Compound & Case & Functional & Remark & Ti-N bond length (min) [Å] & Largest bond length d(Ti–N) [Å] & Ti–C bond length to the adsorbate [Å] \\
\hline
pristine TiN (100) facet & surface Ti atom (bonded to 5 N, and to C of the adsorbate; 0.1 Å below the adsorbate-free surface's top heavy atom; one of 4 alike) beside intact adsorbed CoCp(CO)2, coverage = 0.86/nm2 & r²SCAN+rVV10 & partly dissociated, with a bond stretched by over 18% & 2.05 & 2.13 & 2.63 \\